Crystal & Symmetry & Case & Method & Electronic density of states near the Fermi level (within about 0.4 eV) [states/eV per atom] \\
\hline
hexagonal TaNb4N5 & P-6m2, No. 187 & - & DFT (PBE) & 0.112 \\
trigonal Ge7C & P-3m1, No. 164 & B-for-C substitution, doped with 25% boron & DFT (PBE) & 0.141 \\